DFT results

C10H8N2 (space group P21/c, no. 14), under 1.5 GPa pressure by rVV10 (remark: doubtful) → direction-averaged hole mass mh (harmonic mean) 2.904 m₀
In4Ga2Te3Se3 (space group P3m1) by vdW-DF → direction-averaged hole mass mh (harmonic mean) 0.159 m₀
Cl6Cs2HgPb (space group Fm-3m, no. 225), ε_[111] = -3.6%, uniaxial by LDA → direction-averaged hole mass mh (harmonic mean) 0.472 m₀
ICl3 (space group P-1) by r2SCAN+rVV10 → direction-averaged hole mass mh (harmonic mean) 2.322 m₀